| formula | case | functional | remark | result |
|---|---|---|---|---|
| interstitial H in amorphous Ga-Zn oxide (Ga:Zn = 2:1) | 168-atom sample no. 6 | HSE06 (relaxed in HSE06) | a learned potential made the glass; the activation energy is too high, to judge by measurements; the highest saddle's energy is only estimated | long-range migration barrier from the lowest-energy site, charge state +1 1.39 eV |
| an O vacancy in amorphous InGaZnO4 (cooled at 270 K/ps) | 168-atom sample no. 2 | DD-PBE0 | a learned potential made the glass; not checked against measurements; corrected for the glass's own relaxation | long-range migration barrier from the lowest-energy site, charge state +2 1.71 eV |
| oxygen vacancy in amorphous Ga–Zn–O (Ga:Zn = 5:1) | independent structural model 8 with 174 atoms | HISS | a learned potential made the glass; not checked against measurements | long-range migration barrier from the lowest-energy site, charge state +2 1.86 eV |